Calculated properties

Crystal & Symmetry & Case & Method & Remark & Result \\
\hline
Hf1 Se3 Te1 Zr1 & P3m1 & (0001) plane strained biaxially by +2% & rev-vdW-DF2 & - & volume 27.4 Å³ per atom \\
KInO$_{2}$ (potassium indium oxide) & P$\bar{3}$m1 & - & r2SCAN & doubtful & hole mass (harmonic mean over directions) 1.568 m_e \\
BeMg$_{3}$S$_{4}$ (beryllium magnesium sulfide) & I$\bar{4}$2m & - & PBEsol & - & static dielectric constant 7.2 \\
CdAg$_{2}$I$_{4}$ (cadmium silver iodide) & I$\bar{4}$2m & - & PBEsol & - & volume 36.1 Å³ per atom \\